Simulation summary

1. hexagonal gallium mononitride, Pd-for-Ga substitution (Pd_Ga), charge -1, spin 1, about Cs symmetry, nucleus: Ga with 4 N at 1.90 to 1.96 Å, 3.24 Å from the atom with the most spin, mean of 2 alike: PBEsol on HSE06 geometries ⁶⁹Ga quadrupole coupling constant -12.2 MHz, Voronoi spin population of the atom 0.004 electrons